MS2 predicts that Pb2Si3C2Ge3 (R3m) (on the lattice of Hf2Si3C2Ge3) has an electronic density of states near the Fermi level (within about 0.2 eV) of 0.222 states/eV per atom.